When Pb2OS (C2/c, #15) is calculated with r²SCAN+rVV10, the formation enthalpy is -0.93 eV atom⁻¹.

We ran r²SCAN+rVV10 on PbS2 (lead(IV) sulfide) (I4/mcm, #140) and found that its formation enthalpy is -0.42 eV atom⁻¹.